HSE06 hybrid DFT run on AgCuLa2(110) slab (space group No. 123), 5.2 Å film (remark: doubtful: it includes the strain energy of another functional's geometry) finished: surface energy σ = 0.8 J/m2
optB86b-vdW run on NiPb3Y5 (space group No. 193), nickel-site gold, 1 in 4 (remark: doubtful: it includes the strain energy of another functional's geometry) finished: substitution energy = -0.7 eV
DFT (PBEsol) run on GaPtSi (space group No. 129) finished: near-Fermi-level density of states (DOS, window half-width ≈ 0.4 eV) = 0.318 states/eV per atom
DFT (PBEsol) run on C4Nb2TaV (space group No. 123) (remark: doubtful: the cells may differ in a second way, such as a distortion that only some of them made, so their differences needn't come from the stated change) finished: near-Fermi-level density of states (DOS, window half-width ≈ 0.4 eV) = 0.451 states/eV per atom
DFT-LDA run on Pd3Ti(100) slab (space group No. 139), 3.9 Å film (remark: doubtful: it includes the strain energy of another functional's geometry) finished: surface energy σ = 2.4 J/m2
DFT (PBEsol) run on IrRhSnZn, (110)-cut slab, about 9 Å thick finished: near-Fermi-level density of states (DOS, window half-width ≈ 0.2 eV) = 0.560 states/eV per atom
vdW-DF3-opt1 run on Mo3Ta2W3 (space group No. 25), molybdenum-site niobium (next to 4 Mo, 2 Ta and 2 W), 1 in 12 finished: near-Fermi-level density of states (DOS, window half-width ≈ 0.4 eV) = 0.490 states/eV per atom
DFT (PBEsol) run on FeCo2 (space group P-3m1) finished: near-Fermi-level density of states (DOS, window half-width ≈ 0.4 eV) = 1.067 states/eV per atom, electron spin polarization in an energy window around EF = -68.11 %, largest single-site spin moment (m_max) = 2.687 Bohr magnetons
SOGGA run on CuPd3, (0001)-cut slab, about 9 Å thick, with Mn for the outermost Cu finished: electron spin polarization in an energy window around EF = -4.72 %, largest single-site spin moment (m_max) = 4.017 Bohr magnetons
BLYP run on BiN2SnTi4 (space group No. 187), neutral titanium monovacancy (site 1 of 2), 32-atom cell finished: near-Fermi-level density of states (DOS, window half-width ≈ 0.4 eV) = 0.653 states/eV per atom
WC run on CsO2Tl (space group No. 166) finished: computed minimum direct band gap = 1.238 eV
MACE-MPA-0 (machine-learned potential) run on Fe2Al3 (space group I4/mmm) (remark: without LO-TO splitting) finished: highest Γ-point phonon frequency = 365 cm^-1
HISS run on NNb2Zr(101) slab (space group No. 129), 9.4 Å film finished: computed energy band gap = 0.0 eV
BEEF-vdW run on CNTaTi(11-20) slab (space group No. 160), 9.2 Å film (remark: doubtful: it includes the strain energy of another functional's geometry) finished: surface energy σ = 3.0 J/m2
HSE06 hybrid DFT run on AlCoLa(100) slab (space group No. 57), 11.1 Å film (remark: doubtful: it includes the strain energy of another functional's geometry) finished: surface energy σ = 0.7 J/m2
r2SCAN+rVV10 run on Mo2O6W(001) slab (space group No. 136), 12.1 Å film finished: work function φ = 3.5 eV
r2SCAN meta-GGA run on B3CsH3 (space group No. 225), neutral cesium self-interstitial, 28-atom cell (remark: doubtful) finished: net μ_spin per cell = 0.338 Bohr magnetons, largest single-site spin moment (m_max) = 0.019 Bohr magnetons
r2SCAN meta-GGA run on CoCs2FS2 (space group No. 164) finished: atomic volume = 22 Å^3/atom
DFT (PBEsol) run on C5HfTa3W (space group No. 107) finished: formation energy = -0.6 eV per atom
r2SCAN meta-GGA run on CsCl-type FeSi, silicon-site indium, 1 in 16 finished: substitution energy = 2.8 eV
r2SCAN meta-GGA run on FO7Ta3 (space group No. 65) finished: formation energy = -3.2 eV per atom
DFT (PBEsol) run on Br3Cs4Cu (space group No. 65) finished: θD from elastic constants = 108.3 K
rSCAN run on Mg2SSe(110) slab (space group No. 122), 12.3 Å film finished: electron affinity = 3.1 eV
DFT-LDA run on InSSb (space group No. 12) finished: effective mass of electrons = 0.16 mₑ
DFT-LDA run on Au2Cu3 (space group R-3m), neutral Au vacancy, 35-atom cell finished: near-Fermi-level density of states (DOS, window half-width ≈ 0.4 eV) = 0.260 states/eV per atom
HISS+SOC run on B4Lu2Rh5 (space group No. 69) finished: near-Fermi-level density of states (DOS, window half-width ≈ 0.4 eV) = 0.217 states/eV per atom
r2SCAN meta-GGA run on TlCdSbBr6 (space group P312), neutral H interstitial, 27-atom cell finished: greatest distance moved by any host atom = 0.976 Å
r2SCAN+SOC run on Ba2Bi2S5 (space group C2/m), (100) surface, 11.8 Å film finished: electron affinity = 2.9 eV
r2SCAN+D3(BJ) run on Se6Ti2Zr (space group No. 12), 2D sheet, 1 layer (remark: doubtful: the gap is so narrow that the bands may be crossed or inverted) finished: computed energy band gap = 0.1 eV
r2SCAN meta-GGA run on BaFeRhAs2 (space group I-4m2), neutral Rh-on-As antisite, 25-atom cell (remark: doubtful: the cells may be in different spin or electronic states, so their differences needn't come from the stated change) finished: near-Fermi-level density of states (DOS, window half-width ≈ 0.4 eV) = 0.667 states/eV per atom, net μ_spin per cell = 13.13 Bohr magnetons
HSE06 hybrid DFT run on FrVN2 (space group Fd-3m), Ta substituting for V, 1 in 8 finished: substitution energy = -0.6 eV
r2SCAN+rVV10 run on AlC4CdGe2Mo8 (space group No. 44) finished: near-Fermi-level density of states (DOS, window half-width ≈ 0.4 eV) = 0.513 states/eV per atom